Calculated properties

r2SCAN run on orthorhombic NiMgO2 [No. 47], F_O (next to 4 Mg and 2 Ni), substituted fraction x = 1/24 finished: unit-cell edge length a = 2.962 Å, lattice parameter b = 2.964 Å, c-axis lattice parameter = 4.192 Å, ⟨d_NN⟩ (dopant site, 6-fold coordination) = 2.185 Å, change in average atomic volume = 1.054 %
r2SCAN run on rhombohedral Al6Ag [No. 166] finished: unit-cell edge length a = 2.854 Å, c-axis lattice parameter = 47.93 Å, density ρ = 3.975 g/cc, mean nearest-neighbour (NN) spacing = 2.813 Å, shortest interatomic contact = 2.812 Å
rVV10 run on monoclinic Sn3Ge5Se5Te3 [No. 6] finished: unit-cell edge length a = 9.268 Å, lattice parameter b = 4.173 Å, c-axis lattice parameter = 11.81 Å
PBEsol run on tetragonal TaSmNaKO5 [No. 129] finished: unit-cell edge length a = 5.656 Å, c-axis lattice parameter = 8.241 Å, density ρ = 5.963 g/cc, mean nearest-neighbour (NN) spacing = 2.116 Å, shortest interatomic contact = 1.850 Å
HSE06 run on cubic In2SrO4 [No. 227] finished: unit-cell edge length a = 9.452 Å, density ρ = 5.998 g/cc, mean nearest-neighbour (NN) spacing = 2.225 Å, mean nearest-neighbour (NN) distance of indium for a coordination number of 6 = 2.205 Å
r2SCAN run on BaBiO3 [R3], Sb substituting for Bi (site 2 of 2), 1 in 8 finished: unit-cell edge length a = 6.075 Å, c-axis lattice parameter = 16.77 Å, ⟨d_NN⟩ (dopant site, 6-fold coordination) = 2.009 Å, change in average atomic volume = -1.693 %
r2SCAN run on monoclinic InZnAgSe3 [No. 8], Ga_In, substituted fraction x = 1/6 finished: unit-cell edge length a = 13.87 Å, lattice parameter b = 4.132 Å, c-axis lattice parameter = 6.000 Å, ⟨d_NN⟩ (dopant site, 4-fold coordination) = 2.440 Å, change in average atomic volume = -1.284 %
r2SCAN run on Zr4Co7Ge6 [Im-3m] finished: unit-cell edge length a = 7.825 Å
r2SCAN run on SrMgHfPt2 [I-4m2] finished: unit-cell edge length a = 4.372 Å, c-axis lattice parameter = 11.75 Å
r2SCAN run on TiSi3TaC5 [P3m1], N substituting for C (site 2 of 5), 1 in 20 finished: unit-cell edge length a = 3.172 Å, c-axis lattice parameter = 13.31 Å, ⟨d_NN⟩ (dopant site, 4-fold coordination) = 1.961 Å, change in average atomic volume = -0.575 %
r2SCAN run on chalcopyrite AlAgS2 [No. 122], Bi_Ag, substituted fraction x = 1/8 finished: unit-cell edge length a = 5.821 Å, c-axis lattice parameter = 10.24 Å, change in average atomic volume = 2.098 %
r2SCAN run on hexagonal Nb3Te4 [No. 176], Se_Te (6-fold site), substituted fraction x = 1/16 finished: unit-cell edge length a = 10.78 Å, c-axis lattice parameter = 3.629 Å, ⟨d_NN⟩ (dopant site, 6-fold coordination) = 2.791 Å, change in average atomic volume = -1.515 %
r2SCAN run on B1 ZnO, N_O, N doping level: 25% finished: unit-cell edge length a = 4.273 Å, ⟨d_NN⟩ (dopant site, 6-fold coordination) = 2.136 Å, change in average atomic volume = -0.400 %
r2SCAN run on Al2AsSb [Pmm2] finished: unit-cell edge length a = 4.189 Å, lattice parameter b = 12.63 Å, c-axis lattice parameter = 5.899 Å
r2SCAN run on orthorhombic CuLaSrTe3 [No. 63], Mg_Cu, substituted fraction x = 1/6 finished: unit-cell edge length a = 4.450 Å, lattice parameter b = 14.67 Å, c-axis lattice parameter = 12.01 Å, ⟨d_NN⟩ (dopant site, 4-fold coordination) = 2.769 Å, change in average atomic volume = 1.077 %
r2SCAN run on triclinic CuBaO4 [No. 2] finished: unit-cell edge length a = 4.740 Å, lattice parameter b = 6.074 Å, c-axis lattice parameter = 6.122 Å, density ρ = 5.127 g/cc, mean nearest-neighbour (NN) spacing = 1.763 Å, shortest interatomic contact = 1.296 Å